Computed values

Formula	Symmetry	System	Method	Defect formation enthalpy ΔHf [eV]
tetragonal Au1 Cr1 Pd2	P4/mmm	neutral chromium vacancy, 32-site supercell, all Δμ = 0 relative to the elemental phases	r2SCAN+rVV10	1.6